formula; space group; system; theory; remark; result
Ti₅GaSb₃; #193; temperature: 300; Boltzmann equation in r2SCAN; "without scattering by electrons; metallic, and in good metals electrons carry most of the heat; the lattice part leaves out scattering by electrons, so may be too high"; "average κ_L at 300 K (BTE, r2SCAN) 6.85 W m-1 K-1; minimum over directions of the lattice thermal conductivity κ_l at 300 K from r2SCAN Boltzmann transport 5.68 W m-1 K-1; max/min LTC anisotropy at 300 K (DFT-r2SCAN + BTE) 1.61"
Nb₃Te₂; #139; -; r2SCAN+rVV10; -; "theoretical density 7.86 g/cm³; energy above the convex hull of competing phases 0 meV atom⁻¹; E_coh 5.48 eV atom⁻¹; N(E_F) 0.51 per eV per atom"
Ag2SiS3; P21/c; (11-2) surface; r²SCAN; -; γ_surf 0.3 J m-2
Co5B16; Pmma; (201) surface, no spin; r²SCAN; -; work function Φ 4.9 eV
HfBe₅; #191; -; derived from VASP (r2SCAN) and from the RPA on formation and cohesion (on r2SCAN's orbitals); -; shift in formation energy E_f on going from DFT to RPA 0.03 eV atom⁻¹
CaPbTe2; R-3m; -; HSE06; -; calculated energy gap 2.0 eV
YInS₃; #62; -; r2SCANh; -; magnetic moment per atom 0.0 μ_B/atom
Rb₂SrCl₄; #55; -; r²SCAN; -; magnetic moment per atom 0.0 μ_B/atom
Mn₅Co₆Ge; #71; -; r²SCAN; -; mean atomic volume 11 Å³/atom
Ba₃Sr₄O₇; #71; -; HSE06; -; mean atomic volume 19 Å³/atom
RbNaZn3O4; Cm; -; r²SCAN; -; "shear modulus μ 38 GPa; modulus of elasticity in tension 100 GPa"
BaRh3Sn2; P6/mmm; -; r²SCAN; -; mean atomic volume 21 Å³/atom
CeSb; #225; -; r²SCAN; -; energy of the zinc blende (B3) polymorph relative to this phase 598 meV atom⁻¹
Ba₂LaReO₆; #225; -; r²SCAN; -; mean atomic volume 16 Å³/atom
BaSrYBiO6; F-43m; -; r²SCAN; -; magnetic moment per atom 0.0 μ_B/atom
CaBeO₂; #152; -; r²SCAN; -; bulk elastic modulus 144 GPa